Simulation summary

## α-quartz GeO$_{2}$ (P3$_{1}$21), aluminum–hydrogen defect pair (Al$_{Ge}$–H$_{i}$), charge +1, spin 1/2, about C1 symmetry, nucleus: H with 1 O at 0.99 Å, part of the defect, 3.78 Å from the atom with the most spin
HSE results
remark: HSE06, which gave the structure, may spread the hole too far
isotropic ¹H HFCC a$_{iso}$: -0.25 MHz
¹H anisotropic hyperfine constant b (A∥ = a + 2b): 1.16 MHz
N↑ − N↓ in the atom's Voronoi cell: 0.000 electrons

## MgO (Fm-3m), Ga on Mg's site next to interstitial H, charge +1, spin 1/2, about C4v symmetry, nucleus: H with 1 O at 1.03 Å and 1 Ga at 1.70 Å, part of the defect and with the most spin
r²SCAN on HSE06 geometries results
remark: this charge is never the stable one
isotropic ¹H HFCC a$_{iso}$: 71.4 MHz
¹H anisotropic hyperfine constant b (A∥ = a + 2b): 43.4 MHz
N↑ − N↓ in the atom's Voronoi cell: 0.256 electrons

## monoclinic ZrO$_{2}$ (P2$_{1}$/c), silicon–hydrogen defect pair (Si$_{Zr}$–H$_{i}$), charge 0, spin 1/2, about C1 symmetry, nucleus: H with 1 O at 1.00 Å, part of the defect, 1.93 Å from the atom with the most spin
r²SCAN on HSE06 geometries results
remark: this charge is never the stable one
isotropic ¹H HFCC a$_{iso}$: 3.87 MHz
¹H anisotropic hyperfine constant b (A∥ = a + 2b): 36.7 MHz
N↑ − N↓ in the atom's Voronoi cell: 0.224 electrons

## hexagonal La$_{2}$O$_{3}$ (P$\bar{3}$m1), nitrogen–hydrogen defect pair (N$_{O}$–H$_{i}$), charge -1, spin 1/2, on the O site with 6 La at a mean 2.73 Å, about C3v symmetry, nucleus: H with 1 N at 1.05 Å and 3 La at 2.38 Å, part of the defect and with the most spin
HSE results
remark: this charge is never the stable one
isotropic ¹H HFCC a$_{iso}$: 0.01 MHz
¹H anisotropic hyperfine constant b (A∥ = a + 2b): 10.2 MHz
N↑ − N↓ in the atom's Voronoi cell: 0.189 electrons
site-projected net spin of s character (PAW sphere): 0.001 electrons
p-orbital spin population in the atom's PAW sphere: 0.006 electrons

## hexagonal BN, oxygen–hydrogen defect pair (O$_{N}$–H$_{i}$), at the measured lattice, charge +1, spin 1/2, about Cs symmetry, nucleus: H with 1 B at 1.35 Å, part of the defect and with the most spin
PBEsol on HSE06 geometries results
isotropic ¹H HFCC a$_{iso}$: 630 MHz
¹H anisotropic hyperfine constant b (A∥ = a + 2b): 11.8 MHz
N↑ − N↓ in the atom's Voronoi cell: 0.305 electrons

## ordered Hf$_{0.5}$Zr$_{0.5}$O$_{2}$ (Pc), yttrium–hydrogen defect pair (Y$_{Hf}$–H$_{i}$), polar orthorhombic phase, Hf and Zr in alternate (001) planes, charge +1, spin 1/2, about C1 symmetry, nucleus: H with 1 O at 0.97 Å, 1 Hf at 2.42 Å, 1 Zr at 2.42 Å and 1 Y at 2.74 Å, part of the defect, 2.97 Å from the atom with the most spin
r²SCAN on HSE06 geometries results
isotropic ¹H HFCC a$_{iso}$: -0.09 MHz
¹H anisotropic hyperfine constant b (A∥ = a + 2b): 2.28 MHz
N↑ − N↓ in the atom's Voronoi cell: -0.001 electrons

## zircon (ZrSiO$_{4}$), phosphorus–hydrogen defect pair (P$_{Si}$–H$_{i}$), charge -1, spin 1/2, about C1 symmetry, nucleus: H with 1 P at 1.38 Å, part of the defect, 5.06 Å from the atom with the most spin
HSE results
remark: this charge is never the stable one
isotropic ¹H HFCC a$_{iso}$: 0.55 MHz
¹H anisotropic hyperfine constant b (A∥ = a + 2b): 0.70 MHz
N↑ − N↓ in the atom's Voronoi cell: 0.002 electrons